First-principles data

formula & symmetry & case & theory & remark & result \\
\hline
Ge4 S1 Se2 Te1 & Pm & atomically thin sheet, 2 monolayers & GW (G0W0 from r2SCAN) & - & calculated smallest valence-to-conduction band gap at the same k-point 1.875 eV \\
La2Rh2Pd & P4/mbm & (101) surface, 5.1 Å film & optB88-vdW & doubtful: it includes the strain energy of another functional's geometry & E$_{surf}$ 1.25 J/m2 \\
C6 Mo1 Si2 W3 & P3m1 & neutral $\mathrm{Va_{Si}}$ (site 1 of 2), 48-atom supercell, referenced to the pure elements & HSE06 hybrid DFT & doubtful: it includes the strain energy of another functional's geometry & formation energy 4.17 eV \\
PdSeO3 & - & neutral Se vacancy in a sheet, 40-atom cell & HISS & - & calculated largest spacing between adjacent energy levels near the Fermi level 2.918 eV; calculated E$_{LUMO}$ − E$_{HOMO}$ 2.918 eV; total spin moment m$_{s}$ of the cell 2 μB; max. atomic spin moment m$_{s}$ 0.687 μB \\
LaPd6Si4 & P-6m2 & Ga substituting for Si (9-fold site), 1 in 12 & r2SCAN+rVV10 & - & DOS within ~0.4 eV of E$_{F}$ 0.402 states/eV per atom \\
As1 Hf4 P1 Sb2 & P$\bar{3}$m1 & (11$\bar{2}$0) face, t$_{film}$ = 7.6 Å & DFT (PBEsol) & - & E$_{surf}$ 1.66 J/m2 \\
Al3 Ga1 In1 N5 & Cm & $\mathrm{C_{N}}$ (next to 2 Al, 1 Ga and 1 In), 1 out of 15 & r2SCAN meta-GGA & - & total spin moment m$_{s}$ of the cell 1 μB; max. atomic spin moment m$_{s}$ 0.389 μB \\
Ba1 Ca1 Ga1 Ir1 & R3m & (11$\bar{2}$0) face, t$_{film}$ = 8.6 Å & HSE06 hybrid DFT & - & DOS within ~0.2 eV of E$_{F}$ 0.515 states/eV per atom \\
Mo1 Pt1 Ti1 V1 & F$\bar{4}$3m & - & DFT (PBEsol) & - & DOS within ~0.2 eV of E$_{F}$ 1.098 states/eV per atom; average Fermi velocity 2.520 10⁵ m/s; polycrystalline shear modulus in the Voigt-Reuss-Hill approximation 93.06 GPa; Hill-averaged Young's modulus 246.2 GPa; second-order elastic constant C$_{11}$ 361.9 GPa; second-order elastic constant C$_{12}$ 165.7 GPa \\
Ta2NbIn2S6 & C2 & P substituting for S, 1 in 18 & DFT (PBEsol) & - & lattice parameter a 9.964 Å; cell parameter along the b axis 5.754 Å; length of lattice vector c 8.538 Å; mean dopant-site bond length (CN = 3) 2.492 Å; relative change in volume per atom 0.420 % \\
Ca3 Pd4 Zr1 & P4/mmm & - & MACE-MPA-0 (machine-learned potential) & without LO-TO splitting & top zone-centre optical mode 193 1/cm \\
Ag3 As1 O4 & R3c & - & r2SCAN meta-GGA & - & second-order elastic constant C$_{44}$ 16.93 GPa; VRH Poisson's ratio 0.426; isotropic aggregate V$_{P}$ 3.776 km/s; speed of sound (shear waves, polycrystal) 1.351 km/s; Debye temperature from elastic constants 187.4 K \\